Simulation summary

Calculations on orthorhombic C2H2N2O (Pnma, No. 62) (pressure: 4 GPa) with HSE06+D3 yield a longest distance from C to its first shell of neighbours of 1.467 Å and a change in volume of -18.07 %.